amorphous arsenic-antimony-selenium (32 at.% As, 16 at.% Sb and 52 at.% Se)
functional: a learned potential
density: 4.604 g cm⁻³
atomic number density ρ0: 32.805 atoms/nm³
⟨r⟩: 2.526

a-Sc2O3, N_i defect
functional: HSE
remark: this method missed its lab check; a learned potential made the glass
σ of the vertical level E − EV over sites, q = +1 → 0: 0.46 eV
σ of the vertical level E − EV over sites, q = 0 → +1: 0.37 eV
σ of the vertical level E − EV over sites, q = 0 → -1: 0.36 eV
σ of the vertical level E − EV over sites, q = -1 → 0: 0.23 eV
σ of the vertical level E − EV over sites, q = -2 → -1: 0.18 eV
σ of the vertical level E − EV over sites, q = -2 → -3: 0.26 eV

a-Si30.2Al6.6O48.6N14.5
functional: r2SCAN+rVV10
remark: a learned potential made the glass
density: 2.536 g cm⁻³
tensile modulus: 108.045 GPa
mean cation coordination number: 3.991
mean nearest-neighbour bond distance: 1.680 angstrom
formation energy per atom: -2.465 eV per atom

amorphous Al3O3N, interstitial O, mean over sites
functional: HSE
remark: this method failed its lab check in oxides; a learned potential made the glass
(0/+) donor level above the valence band: 1.57 eV
(0/+) donor level below the conduction band: 3.00 eV
(−/0) acceptor level above the valence band: 2.29 eV
(−/0) acceptor level below the conduction band: 2.28 eV
(−/+) transition level above the valence band: 1.93 eV
(−/+) transition level below the conduction band: 2.64 eV

amorphous La53Zr40Ta7 oxide
functional: r2SCAN+rVV10
remark: a learned potential made the glass; this method failed its lab check; its conductivities tend to be low
Allen-Feldman thermal conductivity at 100 K: 0.420 W/(m K)
Allen-Feldman thermal conductivity at 150 K: 0.569 W/(m K)
Allen-Feldman thermal conductivity at 200 K: 0.671 W/(m K)
Allen-Feldman thermal conductivity at 250 K: 0.740 W/(m K)
Allen-Feldman thermal conductivity at 400 K: 0.842 W/(m K)
Allen-Feldman thermal conductivity at 500 K: 0.872 W/(m K)

a-Zr2Al2O7, C_i defect, mean over sites
functional: HSE
remark: this method missed its lab check; a learned potential made the glass; only 2 of 6 sites gave a value
ε_vert(+2→+1) − E_VBM: 5.07 eV
vertical defect level below Ec, charge state +2 to +1: 0.43 eV

amorphous C75H15Si10 at 2.399 g/cm³
functional: r2SCAN+rVV10
remark: a learned potential made the glass
specific heat capacity in the harmonic approximation at 100 K: 0.147 J g⁻¹ K⁻¹
specific heat capacity in the harmonic approximation at 150 K: 0.302 J g⁻¹ K⁻¹
specific heat capacity in the harmonic approximation at 200 K: 0.468 J g⁻¹ K⁻¹
specific heat capacity in the harmonic approximation at 250 K: 0.633 J g⁻¹ K⁻¹
specific heat capacity in the harmonic approximation at 300 K: 0.789 J g⁻¹ K⁻¹
specific heat capacity in the harmonic approximation at 400 K: 1.06 J g⁻¹ K⁻¹

amorphous Zn29Sn28Zr22Al21 oxide
functional: r2SCAN+rVV10
remark: a learned potential made the glass; this method failed its lab check; its conductivities tend to be low
Allen-Feldman thermal conductivity at 100 K: 0.438 W/(m K)
Allen-Feldman thermal conductivity at 150 K: 0.603 W/(m K)
Allen-Feldman thermal conductivity at 200 K: 0.723 W/(m K)
Allen-Feldman thermal conductivity at 250 K: 0.808 W/(m K)
Allen-Feldman thermal conductivity at 400 K: 0.944 W/(m K)
Allen-Feldman thermal conductivity at 500 K: 0.986 W/(m K)

amorphous Zn/Nb/Te-doped ZrO2 (13 cation % Zn, 5 cation % Nb and 5 cation % Te)
functional: r2SCAN+rVV10
remark: a learned potential made the glass
minimum thermal conductivity at 300 K (Cahill-Pohl model): 1.0 W/(m K)
high-temperature amorphous limit of thermal conductivity (Cahill–Pohl): 1.1 W/(m K)
longitudinal wave velocity: 5.55 km s⁻¹
shear wave speed: 2.82 km s⁻¹

a-Hf-Si-Sc-O (cation ratio Hf:Si:Sc = 56:29:15)
functional: r2SCAN+rVV10
remark: a learned potential made the glass; this method failed its lab check; its conductivities tend to be low
Allen-Feldman thermal conductivity at 600 K: 0.829 W/(m K)

amorphous arsenic-tellurium-selenium (5 at.% As, 50 at.% Te and 45 at.% Se)
functional: r2SCAN+rVV10
remark: a learned potential made the glass
specific heat capacity in the harmonic approximation at 100 K: 0.193 J g⁻¹ K⁻¹
specific heat capacity in the harmonic approximation at 150 K: 0.216 J g⁻¹ K⁻¹
specific heat capacity in the harmonic approximation at 200 K: 0.226 J g⁻¹ K⁻¹
specific heat capacity in the harmonic approximation at 250 K: 0.232 J g⁻¹ K⁻¹
specific heat capacity in the harmonic approximation at 300 K: 0.235 J g⁻¹ K⁻¹
specific heat capacity in the harmonic approximation at 400 K: 0.238 J g⁻¹ K⁻¹

amorphous germanium-tellurium-selenium (8 at.% Ge, 80 at.% Te and 12 at.% Se)
functional: r2SCAN with HSE06's shift
remark: a learned potential made the glass
n at 1550 nm: 4.500